DFT results

MACE-MPA-0+D3(BJ) (machine-learned potential) run on Br4CsCu2Li (space group I222, No. 23) finished: E_f = -1.1 eV/atom